formula & symmetry & system & method & remark & result \\
\hline
rhombohedral KPF$_{6}$ (potassium hexafluorophosphate) & R-3 & free carriers (electrons) & HSE06 + spin-orbit coupling & - & S at carrier concentration 1e+18 cm⁻³ and T = 900 K -568 uV/K; S at carrier concentration 1e+19 cm⁻³ and T = 900 K -371 uV/K; S at carrier concentration 1e+20 cm⁻³ and T = 900 K -184 uV/K \\
tetragonal ZnBeTe$_{2}$ & I-42d & hole carriers & r²SCAN + spin-orbit coupling & - & S at carrier concentration 1e+18 cm⁻³ and T = 900 K 604 uV/K; S at carrier concentration 1e+19 cm⁻³ and T = 900 K 407 uV/K; S at carrier concentration 1e+20 cm⁻³ and T = 900 K 219 uV/K; S at carrier concentration 1e+21 cm⁻³ and T = 900 K 85 uV/K \\
BiTeSe & C2/m & holes & HSE06 + spin-orbit coupling & - & S at carrier concentration 1e+18 cm⁻³ and T = 900 K 6 uV/K; S at carrier concentration 1e+19 cm⁻³ and T = 900 K 41 uV/K; S at carrier concentration 1e+20 cm⁻³ and T = 900 K 203 uV/K; S at carrier concentration 1e+21 cm⁻³ and T = 900 K 121 uV/K \\
monoclinic SrGe(PO$_{4}$)$_{2}$ & C2/c & free carriers (electrons) & HSE06 + spin-orbit coupling & - & S at carrier concentration 1e+18 cm⁻³ and T = 900 K -605 uV/K; S at carrier concentration 1e+19 cm⁻³ and T = 900 K -408 uV/K; S at carrier concentration 1e+20 cm⁻³ and T = 900 K -225 uV/K; S at carrier concentration 1e+21 cm⁻³ and T = 900 K -110 uV/K \\
kieserite (MgSO$_{4}$·H$_{2}$O) & - & free carriers (electrons) & r²SCAN + spin-orbit coupling & - & S at carrier concentration 1e+18 cm⁻³ and T = 900 K -550 uV/K; S at carrier concentration 1e+19 cm⁻³ and T = 900 K -353 uV/K; S at carrier concentration 1e+20 cm⁻³ and T = 900 K -168 uV/K \\
hexagonal WH (tungsten monohydride) & P6$_{3}$/mmc & hole carriers & r²SCAN + spin-orbit coupling & The undoped crystal's own electrons and holes change the coefficient by 10 μV/K or more up to 10²¹ per cm³ at 300 K, up to 10²¹ at 600 K and up to 10²¹ at 900 K, and the second set's often at heavier doping and lower temperature too. Those values hang on the overlap, and on giving electrons and holes the same relaxation time. r2SCAN can close a real gap & S at carrier concentration 1e+18 cm⁻³ and T = 900 K 3 uV/K; S at carrier concentration 1e+19 cm⁻³ and T = 900 K 3 uV/K; S at carrier concentration 1e+20 cm⁻³ and T = 900 K 3 uV/K; S at carrier concentration 1e+21 cm⁻³ and T = 900 K 5 uV/K \\
orthorhombic Ga$_{2}$GeO$_{4}$ & Ama2 & hole carriers & r²SCAN + spin-orbit coupling & - & S at carrier concentration 1e+18 cm⁻³ and T = 900 K 813 uV/K; S at carrier concentration 1e+19 cm⁻³ and T = 900 K 615 uV/K; S at carrier concentration 1e+20 cm⁻³ and T = 900 K 417 uV/K; S at carrier concentration 1e+21 cm⁻³ and T = 900 K 220 uV/K \\
triclinic Y$_{3}$AgO$_{6}$ & P-1 & free carriers (electrons) & HSE06 + spin-orbit coupling & - & S at carrier concentration 1e+18 cm⁻³ and T = 900 K -733 uV/K; S at carrier concentration 1e+19 cm⁻³ and T = 900 K -535 uV/K; S at carrier concentration 1e+20 cm⁻³ and T = 900 K -338 uV/K; S at carrier concentration 1e+21 cm⁻³ and T = 900 K -148 uV/K \\
orthorhombic strontium hafnate & Pnma & free carriers (electrons) & HSE06 + spin-orbit coupling & - & S at carrier concentration 1e+18 cm⁻³ and T = 900 K -673 uV/K; S at carrier concentration 1e+19 cm⁻³ and T = 900 K -475 uV/K; S at carrier concentration 1e+20 cm⁻³ and T = 900 K -284 uV/K; S at carrier concentration 1e+21 cm⁻³ and T = 900 K -126 uV/K \\
Cd4ZnSe5 & R3m & electrons & r²SCAN + spin-orbit coupling & - & S at carrier concentration 1e+18 cm⁻³ and T = 900 K -356 uV/K; S at carrier concentration 1e+19 cm⁻³ and T = 900 K -175 uV/K; S at carrier concentration 1e+20 cm⁻³ and T = 900 K -58 uV/K \\
CsBiO2 & C2/c & electrons & HSE06 + spin-orbit coupling & - & S at carrier concentration 1e+18 cm⁻³ and T = 900 K -714 uV/K; S at carrier concentration 1e+19 cm⁻³ and T = 900 K -516 uV/K; S at carrier concentration 1e+20 cm⁻³ and T = 900 K -319 uV/K; S at carrier concentration 1e+21 cm⁻³ and T = 900 K -129 uV/K \\
hexagonal Y$_{3}$CuGeSe$_{7}$ & P6$_{3}$ & free carriers (electrons) & HSE06 + spin-orbit coupling & - & S at carrier concentration 1e+18 cm⁻³ and T = 900 K -621 uV/K; S at carrier concentration 1e+19 cm⁻³ and T = 900 K -423 uV/K; S at carrier concentration 1e+20 cm⁻³ and T = 900 K -232 uV/K; S at carrier concentration 1e+21 cm⁻³ and T = 900 K -70 uV/K \\